Calculated properties

CrRh₈, slab model of the (100) surface, ≈8-Å-thick layer, film plane {110} in the underlying cubic frame
functional: DFT-LDA
electronic density of states near the Fermi level (within about 0.2 eV): 1.230 states/eV per atom

TiV₂Pt₉ (space group P4/mmm, #123), substitutional Ta impurity at the vanadium site, 1 out of 8
functional: r2SCAN meta-GGA
electronic density of states near the Fermi level (within about 0.4 eV): 0.651 states/eV per atom
spin polarization near the Fermi level: 49.21 %
M_tot per cell: 11.37 μ_B
highest spin magnetic moment among all atomic sites: 1.891 μ_B

YZr4Ru5 (space group P4/mmm)
functional: HSE06 hybrid DFT
calculated bandgap energy: 0.00 eV

zinc-blende gallium arsenide (space group F4̄3m, #216), substitutional Na impurity at the Ga site, 1 out of 16
functional: r2SCAN+D3(BJ)
remark: doubtful: it includes the strain energy of another functional's geometry
substitutional energy: 2.45 eV

KCuS (space group P63/mmc), neutral Cu-on-S antisite, 24-atom cell, from the pure elements
functional: SevenNet-l3i5+D3(BJ) (machine-learned potential)
ΔEf: 3.84 eV

Ta₂NbW₄ (space group Cm, #8), neutral antisite W on the Ta sublattice (14-fold site), periodic cell with 28 atoms
functional: OFR2
electronic density of states near the Fermi level (within about 0.4 eV): 0.622 states/eV per atom

Gd₃Cu₃Sb₄ (space group I4̄3d, #220), neutral Cu vacancy, 40-atom simulation cell, with respect to the elemental phases
functional: MACE-MPA-0 (machine-learned potential)
ΔEf: 0.36 eV

Y₃Cu (space group P4/mmm, #123)
functional: SOGGA
remark: doubtful: it includes the strain energy of another functional's geometry
E_form: -0.04 eV atom⁻¹

RuZn₃(100) (space group I4/mmm, #139), slab thickness = 9.3 Å
functional: PET-MAD-S 1.6 (machine-learned potential)
surface formation energy: 1.78 J/m2

BaRhGe3 (space group I4mm), (100) surface, 6.8 Å film
functional: r2SCAN+D3(BJ)-ATM
E_vac − EF: 3.52 eV

Nb5Te4 (space group I4/m), (110) surface, 21.8 Å film
functional: HSE06 hybrid DFT
electronic density of states near the Fermi level (within about 0.2 eV): 0.421 states/eV per atom

CsOsNO₃ (space group Pnma, #62), substitutional Cl impurity at the O site (3-fold site), 1 out of 12
functional: DFT-LDA
M_tot per cell: 1 μ_B
highest spin magnetic moment among all atomic sites: 0.494 μ_B

Pt₇Ag₅ (space group P2/m, #10)
functional: HSE06 hybrid DFT
calculated bandgap energy: 0.00 eV

Ag₂CdSnS₄ (space group Pm, #6), neutral interstitial Ag, 32-atom simulation cell, with respect to the elemental phases
functional: DFT (PBEsol)
ΔEf: 0.63 eV

NiRh₂S₄ (space group Fd3̄m, #227)
functional: OFR2
remark: doubtful: it includes the strain energy of another functional's geometry
E_form: -0.60 eV atom⁻¹

Ge2BiSbSe5 (space group Cm), neutral Sb vacancy, 36-atom cell
functional: DFT-LDA
calculated maximum gap around the Fermi energy: 0.206 eV
calculated gap between the highest occupied and lowest unoccupied levels: 0.000 eV